Simulation summary

1. ordered Sn$_{0.5}$Si$_{0.5}$O$_2$ in P-42$_1$m, #113: PBEsol volume 9.9 Å³/atom
2. MnYSi in P4/nmm, #129: optB88-vdW magnetic moment 0.62 μB/atom
3. Ag$_6$SrF$_8$ in R-3, #148, -1.5% uniaxial strain parallel to [1-100]: PBEsol lattice constant c 9.463 Å, density 6.446 g/cm³, mean distance to the nearest neighbour 2.252 Å, shortest distance from F to its first shell of neighbours 2.229 Å, longest distance from F to its first shell of neighbours 2.816 Å, mean transverse strain 0.643 %
4. FeMnLa$_2$O$_6$ in R-3, #148: HSE06 lowest optical phonon at the zone centre (negative if imaginary) 65.06 cm⁻¹
5. hexagonal perovskite barium nickelate, -1.5% biaxial strain in the (10-10) plane: MACE-MPA-0 (machine-learned potential) energy relative to the unstrained cell 4.162 meV/atom, mean in-plane stress, positive in tension -3.271 GPa
6. InCu$_2$Sr$_2$Si in P4mm, #99: PET-OMat-S (machine-learned potential) bulk modulus 40 GPa
7. InRh$_2$Mg in Fm-3m, #225: HISS theoretical band gap 0.00 eV
8. ordered Sr$_{0.75}$Ca$_{0.25}$O$_2$ in P2, #3: PBEsol theoretical band gap 2.95 eV